Calculated properties

- near-interface C interstitial in nitrided SiO₂/4H-SiC on the polar faces, 0.6 Å into the amorphous SiO2 from interface 2, the C face, (000-1), of 4H-SiC against nitrided SiO2, bonded to 1 C + 3 Si at charge +2, bonded to 1 C + 2 Si at charge -4: HSE06 hybrid DFT (remark: one site in one model; one charge is only metastable; includes a wider rearrangement of the stack; its rebonding leaves an atom further out short of a bond; the defect moves or rebonds away from this site; not converged with the cell's size; this method missed its lab check) fixed-geometry -4 → -3 level above the valence-band edge of 4H-SiC 3.78 eV, E_rel (q: -4 → -3, after the vertical transition) 0.54 eV, ΔQ (-3/-4) 1.6 amu^½ Å